{"compound": "Zr3RuO(010) slab", "space_group": "Cmcm", "method": "r2SCAN", "work function φ [eV]": 3.68}